## a shorted capacitor of wurtzite Al0.75Sc0.25N (0001) between Ta-ended TaN(111) electrodes, 8 cation planes thick, ordered alloy with zigzag chains of the rarer cation, rock-salt TaN strained to fit the film, abrupt single-domain model
LDA on r2SCAN+rVV10 geometries results
remark: not checked against measurements; an electrode reconstructed
out-of-plane electric field in the film (negative if it opposes the polarization): 1.1 MV/cm

## TaN/ZnO/TaN stack in short circuit ((0001)-oriented wurtzite film, Ta-terminated (111) electrodes), single-domain model, film thickness of 8 cation planes, TaN (rock salt) epitaxially strained to the film
r2SCAN+rVV10 results
remark: not checked against measurements; an interface reacted; sensitive to the k-mesh; carriers spilled into the film in r2SCAN+rVV10, so barriers and fields reflect a pinned band edge, not the interface
out-of-plane electric field in the film (negative if it opposes the polarization): 0.0 MV/cm

## metal-ferroelectric-metal stack of (001)-oriented P4mm KNbO₃ and Ir(001) electrodes at zero bias, 17 cation planes thick, ending in KO, fcc Ir strained to fit the film, abrupt single-domain model
LDA on r2SCAN+rVV10 geometries results
remark: not checked against measurements; carriers spilled into the film in r2SCAN+rVV10, so barriers and fields reflect a pinned band edge, not the interface
out-of-plane electric field in the film (negative if it opposes the polarization): -1.5 MV/cm

## wurtzite AlN(0001) film sandwiched between two Pd(110) electrodes under short-circuit boundary conditions, tFE = 8 cation layers, Pd (FCC) strained to match the FE, single domain, abrupt metal/FE interfaces
r2SCAN+rVV10 results
remark: not checked against measurements
out-of-plane electric field in the film (negative if it opposes the polarization): -5.0 MV/cm

## tetragonal BaTiO₃(001) film (space group P4mm) between two short-circuited SrO-terminated SrRuO₃(001) electrodes, 17 cation planes thick, ending in TiO2, cubic perovskite SrRuO3 strained to fit the film, abrupt single-domain model, with Zr in place of all the outermost cations at its top interface, polarized toward the top interface
PBEsol on r2SCAN+rVV10 geometries results
remark: not checked against measurements
out-of-plane electric field in the film (negative if it opposes the polarization): -1.7 MV/cm

## metal-ferroelectric-metal stack of (001)-oriented P4mm BaTiO₃ and Pd(001) electrodes at zero bias, 17 cation planes thick, ending in BaO, fcc Pd strained to fit the film, abrupt single-domain model
r2SCAN+rVV10 results
remark: not checked against measurements
out-of-plane electric field in the film (negative if it opposes the polarization): -0.9 MV/cm

## ferroelectric o-phase (Pca21) Hf₀.₅Zr₀.₅O₂ (001) layer between two grounded Mo (110) contacts, 8 cation planes thick, ordered alloy, bcc Mo strained to fit the film, abrupt single-domain model, polarization counted from cubic fluorite, with 1/6 O removed for each outermost cation at its top interface, polarized toward the top interface
PBEsol on r2SCAN+rVV10 geometries results
remark: not checked against measurements
out-of-plane electric field in the film (negative if it opposes the polarization): -0.8 MV/cm

## tetragonal KNbO₃(001) film (space group P4mm) between two short-circuited SrO-terminated SrMoO₃(001) electrodes, NbO₂-terminated film of 17 cation planes, cubic perovskite SrMoO₃ electrodes coherently strained to the film, sharp interfaces, monodomain
PBEsol on r2SCAN+rVV10 geometries results
remark: not checked against measurements; sensitive to the k-mesh; carriers spilled into the film in r2SCAN+rVV10, so barriers and fields reflect a pinned band edge, not the interface; rough, as the potential in the film isn't linear
out-of-plane electric field in the film (negative if it opposes the polarization): 0.0 MV/cm